compound & symmetry & case & functional & remark & result \\
\hline
F_O in amorphous In-Ga-Zn-O (In:Ga:Zn = 3:2:1) & - & at an O site originally bonded to Ga at 1.88 Å, Zn at 2.15 Å, In at 2.17 Å, Ga at 2.25 Å & HSE06 & a learned potential made the glass; not checked against measurements; one site in one model & Fermi level, counted upwards from the conduction band minimum, at which the ion takes two electrons and parts into a neutral O vacancy and a distant ion (charge +1) 0.40 eV \\
surface reaction Si$_{2}$H$_{6}$* → SiH$_{3}$SiH$_{2}$* + H* on silicon-terminated CoSi$_{2}$(111) precovered with 1.3 iPr-amd/nm² & - & 1.49 nm² cell, iPr-amd: N,N'-diisopropylacetamidinate & harmonic transition-state theory on optB88-vdW//rev-vdW-DF2 & the same calculation in rev-vdW-DF2 missed its lab check on clean surfaces' barriers & log10 of the forward rate constant in s⁻¹ at 200 °C 4.2; log10 of the forward rate constant in s⁻¹ at 300 °C 5.5; log10 of the forward rate constant in s⁻¹ at 400 °C 6.4; log10(k$_{rev}$/s⁻¹) at 300 °C, per site at unit coverages 1.1; log10(reaction probability per collision from the gas) at 300 °C, site blocking by the layer ignored -5.9 \\
amorphous InGaZnO$_{4}$ slab bearing 6.9 OH per square nanometer of surface & - & band of the O-H stretch of OH bonded to Ga (one mode per cell) at the reacting site after the step O-SiH2(NHtBu)* + H2O → O-SiH2(OH)* + tBuNH2 (earlier: SiH2(NHtBu)2 binds at O-H and loses NHtBu as tBuNH2), 1.2 nm² cell & rev-vdW-DF2 & not checked against measurements; one small patch, and a learned potential made the glass; the product may have lower forms & IR intensity per cell from the dynamic dipole normal to the surface 1.9 km/mol \\
gaseous Zr(CH3S)Cl3 & - & - & ωB97X-D3(BJ) & - & molecular dipole moment 2.28 D \\
pristine InP (110) facet & - & N atom (in NH2; bonded to 2 H, and to In of the surface) of the adsorbed product of the step NH3 → NH2* + H* (NH3 dissociates at a bond to H), coverage 0.68 per nm² & HSE06 ΔSCF on r2SCAN+rVV10 geometries & its lab check passed, but had no case like this; the product may have lower forms & N 1s binding energy (referenced to the vacuum level of the adsorbate-free surface, calibrated to one measured line) 401.48 eV \\
monoclinic HfO$_{2}$ & - & silicon-for-hafnium substitution complexed with a tungsten-for-hafnium substitution, net spin 1 μB at charge +1 and 2 μB at charge 0, in a metastable form at charge +1 & DD-r2SCAN & the carrier changes its orbital on the way; such barriers missed their lab check, and real ones can be far lower & E$_{b}$,n (classical, CC diagram, q = +1 before capture) 1.04 eV; Marcus barrier for electron capture in charge state +1 1.02 eV \\
the aqueous equilibrium [Au(CH3N5)(OH)(H2O)2]²⁺ + CH2N5⁻ ⇌ [Au(CH3N5)2(OH)2]⁺ + H2O & - & ligand, in any protonation state: 5-aminotetrazolate & r2SCAN-D4/SMD//B3LYP-D4 with 12 explicit outer waters & the same calculation in ωB97M-V/SMD missed its lab check; the method's mean absolute error on like measurements is 2.9 log units & decadic logarithm of the complexation constant at 25 °C 11.3 \\
H-terminated Ge(110) (one H per top Ge) with 0.7 O per nm² adsorbed & - & 1.36 nm² cell & r2SCAN+rVV10 & this method missed its lab check on level shifts & vacuum level offset between the modified and unmodified surfaces (modified minus unmodified), referenced to the bulk-like region of the slab 0.16 eV \\
amorphous In-Ga-Zn-O (In:Ga:Zn = 5:1:6) & - & O atom (of a hydroxyl; neighbours In at 2.06 Å (which has 6 O), In at 2.42 Å (5 O); H at 0.983 Å; 0.98 Å from the defect) at interstitial H (charge +1; as a hydroxyl; nearest metals Ga at 2.4 Å, In at 2.6 Å, Zn at 2.9 Å, In at 3.1 Å and In at 3.2 Å) & LAK ΔSCF on r2SCAN geometries & a learned potential made the glass; without the cell's charged background, about 0.2 eV higher per unit of positive charge & O 1s XPS binding energy shift vs. the mean over O atoms in the defect-free film 1.07 eV \\
SiBr$_{3}$CH$_{3}$ on Si-terminated Mo$_{5}$Si$_{3}$(110) & - & - & optB88-vdW//rev-vdW-DF2 & the same calculation in rev-vdW-DF2 missed its lab check on binding energies; an adsorbed state has a lower form, perhaps behind a barrier & Gibbs adsorption energy within the harmonic approximation at 200 °C and 10 Pa 0.69 eV; Gibbs adsorption energy within the harmonic approximation at 300 °C and 10 Pa 0.94 eV; Gibbs adsorption energy within the harmonic approximation at 400 °C and 10 Pa 1.20 eV \\
OH on Cp-precovered Rh(211) (1.7 Cp/nm²) & - & 1.78 nm² cell & rev-vdW-DF2 & the search may have missed a lower arrangement of the layer & Bader charge on the adsorbate (net) -0.45 e; adsorption-induced work function change 0.03 eV; maximum harmonic vibrational wavenumber of the adsorbate 3600 cm^-1 \\
monoclinic ZrO2 & P21/c & C on O's site next to Ga on Zr's site, charge +2, spin 1/2, on the O site with 3 Zr at a mean 2.09 Å, about C1 symmetry, nucleus: Zr with 6 O at 2.02 to 2.28 Å and 1 C at 2.68 Å, 2.68 Å from the atom with the most spin & r2SCAN on HSE06 geometries & - & quadrupole interaction constant eQV_zz/h for zirconium-91 -61.5 MHz; site spin magnetisation (Voronoi-cell integration) 0.148 electrons \\